DFT results

- trigonal indium copper cobalt antimonide In₃Cu₂Co₂Sb₃ in P3m1: DFT-PBEsol atomic volume 19 Å^3/atom
- D022 vanadium trialuminide, point defect Zn_V, 1 in 9: DFT-PBEsol ΔE_sub 2.0 eV
- TiCoAl in P63/mmc, Zn substituting for Al (site 1 of 2), 1 in 12: v2-sregTM (remark: doubtful: the average over energy may be far from the value at the Fermi level itself, and can even change the other way) D(E) averaged from about 0.4 eV below to about 0.4 eV above EF 0.409 states/eV per atom
- MnPt2Al4 in R-3m, (10-11) surface, 10.8 Å film: PBEsol+DMFT largest persistent d-electron local moment in the paramagnet 2.577 μB, largest equal-time local magnetic moment of any d shell 2.959 μB